Computed values

Task: estimate the GGA-PBE result for AuInSTe (R3m).
Answer: volume 29.6 Å³ per atom

Task: estimate the GFN1-xTB (tight binding) result for HfTi3O8 (C2/m, monoclinic) (+2% biaxial strain in the (100) plane, other dimensions held) (remark: doubtful).
Answer: mean electron mass 1.40 electron masses